Calculated properties

AgCrTiS$_4$ (P2/m), point defect V$_{Ti}^{×}$, 28-site supercell; r2SCAN+rVV10; theoretical highest occupied to lowest unoccupied eigenvalue gap: 0.000 eV
ScHfP$_2$ (I4$_1$/amd), point defect Mo$_{Hf}$, sublattice concentration 1/8; r2SCAN meta-GGA; DOS within ~0.4 eV of E$_F$: 0.313 states/eV per atom
AuAg$_5$Zn$_6$ (Cmmm), point defect Ga$_{Zn}$ (next to 6 Ag and 2 Au), sublattice concentration 1/18; PET-OMat-S (machine-learned potential); substitution energy: 0.15 eV
RhNiCu2 (I-4m2), (100) surface, 3.6 Å film; HSE06 hybrid DFT; DOS within ~0.2 eV of E$_F$: 0.300 states/eV per atom; spin polarization near the Fermi level: -22.72 %; largest on-site spin moment: 1.097 Bohr magnetons
Sr$_2$PtNi$_3$Sb$_4$ (P-4m2), point defect V$_{Sb}^{×}$ (site 2 of 3), 30-atom supercell, elemental reference states; MACE-MPA-0 (machine-learned potential); defect formation energy: 1.50 eV
VTa$_2$NbC$_4$ (R-3m), point defect Mo$_{Nb}$, sublattice concentration 1/4; r2SCAN meta-GGA; substitution energy: 1.43 eV
Ag$_2$CdSiS$_4$ (I-42m), (100) surface plane, 5.5 Å thick; SCAN+rVV10; ionization potential: 6.18 eV
TaNi$_3$, thin film exposing the (0001) face, around 13 angstroms thick, outermost nickel swapped out for iron; DFT (PBEsol); magnetic moment per atom: 0.37 μ_B/atom
Sn$_2$GeZnO$_4$ (Pm); DFT-LDA; formation energy per atom: -1.45 eV per atom
chalcopyrite AgGaSe$_2$, point defect I$_{Se}$, sublattice concentration 1/16; DFT-LDA (remark: doubtful: it includes the strain energy of another functional's geometry); substitution energy: 0.95 eV
MgAgSn (F-43m), point defect Sn$_{Ag}^{×}$, 24-atom supercell, elemental reference states; DFT-LDA (remark: doubtful: it includes the strain energy of another functional's geometry); defect formation energy: 0.24 eV
Ti4CoCu3 (I4mm), neutral Ti-on-Cu antisite (next to 4 Co, 4 Cu and 6 Ti), 32-atom cell; r2SCAN meta-GGA; average outward displacement of the defect's nearest neighbors: 0.037 Å; maximum displacement of a host atom from its unrelaxed position: 0.085 Å
C11b Cr$_2$Al, point defect Ta$_{Cr}$, sublattice concentration 1/18; SCAN+rVV10 (remark: doubtful: it includes the strain energy of another functional's geometry); substitution energy: 0.57 eV
VIr$_5$ (Cmmm), (100) surface plane, 3.8 Å thick; r2SCAN meta-GGA; DOS within ~0.2 eV of E$_F$: 1.504 states/eV per atom
BaN$_3$Cl (P2$_1$/m), (010) surface plane, 8.9 Å thick; PBEsol+D3; theoretical direct band gap: 4.271 eV
Y$_2$AuAg$_3$ (P4mm), (110) surface plane, 7.8 Å thick; PET-OMAD-S (machine-learned potential); γ$_{surf}$: 0.97 J m-2